When a Si vacancy near the interface of HfO2/SiO2 on Si(001) (4.4 Å into the Si from interface 1, the upper (001) face of Si against SiO2, at a site bonded to 4 Si, Fermi level at the VBM of Si, against Si) is calculated with HISS (remark: one site in one model; the defect moves or rebonds away from this site; not converged with the cell's size; not checked against measurements), the formation energy (charge +2) is 4.00 eV. When H_i in the interfacial region of GeO₂ on Ge(110) (1.8 Å into the amorphous GeO2 from interface 2, bonded to 1 O at charge +1, bonded to 1 O at charge -1, Fermi level at the VBM of Ge, against H2 molecules) is calculated with DFT-r2SCAN (remark: one site in one model; its depth differs with its charge; not checked against measurements), the formation energy (charge +1) is 0.05 eV.